According to DFT-r2SCAN, Sc6MgBi2 (P-62m) has a quadrupole coupling size (Bi) of 68.7 MHz and a highest NQR line (Bi) of 11.5 MHz. At the r2SCAN+U+rVV10 level, rhombohedral CsCa3Cu4Cl12 (R32) shows a quadrupole coupling size (Ca) of 0.270 MHz and a highest NQR line (Ca) of 0.055 MHz. According to r2SCAN+U, tetragonal Ba2CuUO6 (I4/mmm) has a quadrupole coupling size (Cu) of 89.4 MHz and a highest NQR line (Cu) of 44.7 MHz. At the r2SCAN+U level, Li2CuRuF8 (Cmmm) shows a quadrupole coupling size (Cu) of 110 MHz, a highest NQR line (Cu) of 55.6 MHz, a field gradient Vzz (Ru) of 17.0 ×10²¹ V/m², a field gradient's asymmetry (Ru) of 0.18, a quadrupole coupling size (Ru) of 189 MHz and a highest NQR line (Ru) of 56.2 MHz. At the DFT-r2SCAN level, cubic Ba2PaVO6 (Fm-3m) shows a quadrupole coupling size (V) of 9.31 MHz, a highest NQR line (V) of 2.00 MHz, a field gradient Vzz (O) of -1.03 ×10²¹ V/m², a field gradient's asymmetry (O) of 0.03, a quadrupole coupling size (O) of 0.640 MHz and a highest NQR line (O) of 0.192 MHz. At the DFT-r2SCAN level, Pt9In2Ga (P4/mmm) shows a quadrupole coupling size (Ga) of 3.27 MHz and a highest NQR line (Ga) of 1.63 MHz. At the r2SCAN+U+rVV10 level, monoclinic CaCuCl4 (P21/c) shows a quadrupole coupling size (Cu) of 75.8 MHz and a highest NQR line (Cu) of 38.0 MHz. At the DFT-r2SCAN level, Ca4TcN5 (I4) shows a quadrupole coupling size (Tc) of 63.5 MHz and a highest NQR line (Tc) of 10.6 MHz. According to r2SCAN+rVV10, monoclinic KLiTiSe3 (C2/c) has a quadrupole coupling size (Li) of 0.045 MHz, a highest NQR line (Li) of 0.022 MHz, a field gradient Vzz (Ti) of -1.58 ×10²¹ V/m², a field gradient's asymmetry (Ti) of 0.79, a quadrupole coupling size (Ti) of 9.41 MHz and a highest NQR line (Ti) of 1.88 MHz. According to DFT-r2SCAN, Hf6RuGa2 (P-62m) has a quadrupole coupling size (Ga) of 41.6 MHz and a highest NQR line (Ga) of 20.8 MHz. At the r2SCAN+U level, Li2SrNpCl8 (P2/m) shows a quadrupole coupling size (Sr) of 43.0 MHz and a highest NQR line (Sr) of 6.63 MHz. At the DFT-r2SCAN level, trigonal Cs3Cd2PaO6 (P-3m1) shows a quadrupole coupling size (O) of 3.51 MHz and a highest NQR line (O) of 1.04 MHz. At the r2SCAN+rVV10 level, rhombohedral Ti3TaTe8 (R-3m) shows a quadrupole coupling size (Ta) of 1297 MHz and a highest NQR line (Ta) of 278 MHz. According to DFT-r2SCAN, orthorhombic NiPdCu2 (Pmmn) has a quadrupole coupling size (Pd) of 44.4 MHz, a highest NQR line (Pd) of 12.8 MHz, a field gradient Vzz (Cu) of 0.58 ×10²¹ V/m², a field gradient's asymmetry (Cu) of 0.14, a quadrupole coupling size (Cu) of 3.07 MHz and a highest NQR line (Cu) of 1.54 MHz. At the DFT-r2SCAN level, orthorhombic TaPt2Zn2 (Cmmm) shows a quadrupole coupling size (Zn) of 10.0 MHz and a highest NQR line (Zn) of 2.87 MHz. At the DFT-r2SCAN level, orthorhombic RbNa2BO3 (Pmmn) shows a quadrupole coupling size (Na) of 2.09 MHz, a highest NQR line (Na) of 1.11 MHz, a field gradient Vzz (B) of 2.65 ×10²¹ V/m², a field gradient's asymmetry (B) of 0.09, a quadrupole coupling size (B) of 2.60 MHz and a highest NQR line (B) of 1.30 MHz.